Computed values

Within r2SCAN+rVV10, TaVW2S8 (Pmm2) is found to have a density of states at the Fermi energy including spin-orbit interaction of 0.30 per eV per atom and an E_coh with spin-orbit coupling of 5.43 eV/atom.
Within r2SCAN, Ti2Rh3Ir3 (Pm) is found to have a density of states at the Fermi energy including spin-orbit interaction of 0.72 per eV per atom and an E_coh with spin-orbit coupling of 6.22 eV/atom.
VFe2Pt9 (P4/mmm) was studied in r2SCAN, where its density of states at the Fermi energy including spin-orbit interaction equals 0.71 per eV per atom and its E_coh with spin-orbit coupling equals 5.38 eV/atom.
Within r2SCAN, HfPd7Ge2 (I4/mmm) is found to have a density of states at the Fermi energy including spin-orbit interaction of 0.21 per eV per atom.
Within r2SCAN, Pt3Ag3Au (P63/m) is found to have a density of states at the Fermi energy including spin-orbit interaction of 0.48 per eV per atom.
Within r2SCAN, Pd3PtSi2 (Pmc21) is found to have a density of states at the Fermi energy including spin-orbit interaction of 0.18 per eV per atom.
Ta3CSb (Cmcm) was studied in r2SCAN, where its density of states at the Fermi energy including spin-orbit interaction equals 0.43 per eV per atom.
ScNi4Bi (F-43m) was studied in r2SCAN, where its density of states at the Fermi energy including spin-orbit interaction equals 1.06 per eV per atom.
LaPtGeSi2 (I4mm) was studied in r2SCAN, where its density of states at the Fermi energy including spin-orbit interaction equals 0.24 per eV per atom.
BiSb4S8 (F-43m) was studied in r2SCAN+rVV10, where its density of states at the Fermi energy including spin-orbit interaction equals 0.72 per eV per atom.
BaNiScTe3 (C2/m) was studied in r2SCAN+rVV10, where its density of states at the Fermi energy including spin-orbit interaction equals 0.31 per eV per atom.
Within r2SCAN, CaNi4SbAs2 (P4/mmm) is found to have a density of states at the Fermi energy including spin-orbit interaction of 0.62 per eV per atom.
Sc6Sb2Te3Se (C2/m) was studied in r2SCAN, where its density of states at the Fermi energy including spin-orbit interaction equals 0.48 per eV per atom.
Within r2SCAN, NiIr3 (P-6m2) is found to have a density of states at the Fermi energy including spin-orbit interaction of 1.08 per eV per atom and an E_coh with spin-orbit coupling of 5.87 eV/atom.
Within r2SCAN, Pd2Au5In4 (P2/m) is found to have a density of states at the Fermi energy including spin-orbit interaction of 0.22 per eV per atom.
Within r2SCAN, CuAu8Ga2 (C2/m) is found to have a density of states at the Fermi energy including spin-orbit interaction of 0.27 per eV per atom.